compound  space group  method  bulk modulus [GPa]
NaCuZrSe3  Pnma  r²SCAN  38